Formula	Method	Remark	Nearest-neighbour distance from adsorbate Si to surface Si [Å]	Fluorine–silicon bond length in the adsorbate [Å]	Silicon–hydrogen bond length in the adsorbate [Å]
SiHF2 on tetragonal MoSi2(112) with Si termination	rev-vdW-DF2	some starts fell apart, so it may be short-lived	2.35	1.61	1.49